We ran GGA-PBEsol on La,Ta-codoped polar orthorhombic ZrO₂ (Pca2₁) with 3.12% La and 3.12% Ta on the cation sites (stress-free, one quasi-random Zr30LaTaO64 cell, single domain, axis 1 the long one and 3 along the polarization as counted from fluorite) (remark: not checked against measurements) and found that its e33 is -1.69 C/m², its e31 is -1.78 C/m², its e32 is -1.78 C/m², its e15 is -0.26 C/m² and its e24 is 0.82 C/m².
We ran r²SCAN on wurtzite GaN with 16.7% Y on the cation sublattice ((0001) film at 0% biaxial strain, one quasi-random Ga40Y8N48 cell, single domain) (remark: not checked against measurements) and found that its e33 is 1.29 C/m², its e31 is -0.55 C/m², its e15 is -0.33 C/m² and its e31,f is -1.07 C/m².
When polar orthorhombic (Pca21) HfO2 ((111) film at -1% biaxial strain, single domain, axis 1 the long one and 3 along the polarization as counted from fluorite) is calculated with GGA-PBEsol (remark: not checked against measurements), the e33 is -1.47 C/m², the e31 is -1.32 C/m², the e32 is -1.41 C/m², the e15 is -0.17 C/m² and the e24 is 0.70 C/m².
When B-substituted polar orthorhombic Hf₀.₅Zr₀.₅O₂ with B on 6.25% of cation sites and 1.56% of the O sites vacant to compensate it (stress-free, one quasi-random Hf15Zr15B2O63 cell, single domain, axis 1 the long one and 3 along the polarization as counted from fluorite) is calculated with r2SCAN+rVV10 (remark: not checked against measurements), the e33 is -1.21 C/m², the e31 is -0.97 C/m², the e32 is -1.15 C/m², the e15 is -0.05 C/m² and the e24 is 0.60 C/m².
When wurtzite-type AlN with boron substituted on 4.17% and gadolinium on 4.17% of the cation sites (stress-free, one quasi-random Al44B2Gd2N48 cell, single domain) is calculated with HSE (remark: not checked against measurements), the e33 is 1.53 C/m², the e31 is -0.58 C/m², the e15 is -0.33 C/m² and the e31,f is -1.06 C/m².
We ran r2SCAN+rVV10 on Pca2₁ ZrO₂ with 6.25% Ce on the cation sites ((001) film at +1% biaxial strain, one quasi-random Zr30Ce2O64 cell, single domain, axis 1 the long one and 3 along the polarization as counted from fluorite) (remark: not checked against measurements) and found that its e33 is -2.08 C/m², its e31 is -2.23 C/m², its e32 is -2.03 C/m², its e15 is -0.35 C/m² and its e24 is 0.66 C/m².
When polar orthorhombic (Pca21) ZrO₂ with La on 6.25% of the cation sites and compensating vacancies on 1.56% of the O sites, with the dopants filling adjacent cation planes in turn, normal to the polar phase's b axis (stress-free, Zr30La2O63 cell, single domain, axis 1 the long one and 3 along the polarization as counted from fluorite) is calculated with r²SCAN (remark: not checked against measurements), the e33 is -1.54 C/m², the e31 is -2.09 C/m², the e32 is -1.74 C/m², the e15 is -0.45 C/m² and the e24 is 0.67 C/m².
We ran GGA-PBEsol on polar orthorhombic (Pca21) ZrO2 with Sm on 12.5% of the cation sites and compensating vacancies on 3.12% of the O sites (stress-free, one quasi-random Zr28Sm4O62 cell, single domain, axis 1 the long one and 3 along the polarization as counted from fluorite) (remark: not checked against measurements; a more distorted form of the stress-free polar phase is lower) and found that its e33 is -0.99 C/m², its e31 is 0.05 C/m², its e32 is -0.94 C/m², its e15 is 0.04 C/m² and its e24 is 0.90 C/m².
We ran r2SCAN+rVV10 on wurtzite-type GaN with lithium substituted on 2.08% and titanium on 4.17% of the cation sites (stress-free, one quasi-random Ga45Ti2LiN48 cell, single domain) (remark: not checked against measurements) and found that its e33 is 0.83 C/m², its e31 is -0.42 C/m², its e15 is -0.29 C/m² and its e31,f is -0.65 C/m².
When Gd–Si co-doped polar o-phase HfO₂ (Pca2_1) with Gd on 12.5% and Si on 6.25% of cation sites, compensated by vacancies on 3.12% of O sites (stress-free, one quasi-random Hf26Gd4Si2O62 cell, single domain, axis 1 the long one and 3 along the polarization as counted from fluorite) is calculated with DFT-LDA (remark: not checked against measurements; the polar phase is strongly distorted; functionals disagree widely), the e33 is -1.46 C/m².
We ran r²SCAN on w-GaN:(Zn,O) with Zn substituting 4.17% of cations and O substituting 4.17% of anions (stress-free, one quasi-random Ga46Zn2N46O2 cell, single domain) (remark: not checked against measurements) and found that its e33 is 0.75 C/m², its e31 is -0.40 C/m², its e15 is -0.28 C/m² and its e31,f is -0.59 C/m².
We ran DFT-LDA on polar orthorhombic (Pca21) ZrO₂ with N on 3.12% of the anion sites and compensating vacancies on 1.56% of the O sites (stress-free, Zr32O61N2 cell, single domain, axis 1 the long one and 3 along the polarization as counted from fluorite) (remark: not checked against measurements) and found that its e33 is -1.39 C/m², its e31 is -0.87 C/m², its e32 is -1.50 C/m², its e15 is -0.11 C/m² and its e24 is 0.76 C/m².
We ran r²SCAN on w-Al₀.₇₅Sc₀.₂₅N:(Zn,O) with Zn substituting 4.17% of cations and O substituting 4.17% of anions (stress-free, one quasi-random Al34Sc12Zn2N46O2 cell, single domain) (remark: not checked against measurements) and found that its e33 is 2.17 C/m², its e31 is -0.68 C/m², its e15 is -0.27 C/m² and its e31,f is -1.77 C/m².
When Gd–Ge co-doped polar o-phase ZrO₂ (Pca2_1) with Gd on 12.5% and Ge on 6.25% of cation sites, compensated by vacancies on 3.12% of O sites (stress-free, one quasi-random Zr26Gd4Ge2O62 cell, single domain, axis 1 the long one and 3 along the polarization as counted from fluorite) is calculated with r²SCAN (remark: not checked against measurements; the polar phase is strongly distorted; functionals disagree widely), the e33 is -0.50 C/m².
When wurtzite Al₀.₇₅Sc₀.₂₅N with 16.7% La on the cation sublattice ((0001) film at +1% biaxial strain, one quasi-random Al28Sc12La8N48 cell, single domain) is calculated with DFT-LDA (remark: not checked against measurements), the e33 is 2.57 C/m², the e31 is -0.70 C/m², the e15 is -0.53 C/m² and the e31,f is -2.35 C/m².
When wurtzite Al₀.₇₅Sc₀.₂₅N with 8.33% Gd on the cation sublattice (stress-free, one quasi-random Al32Sc12Gd4N48 cell, single domain) is calculated with GGA-PBEsol (remark: not checked against measurements), the e33 is 2.45 C/m², the e31 is -0.73 C/m², the e15 is -0.32 C/m² and the e31,f is -2.23 C/m².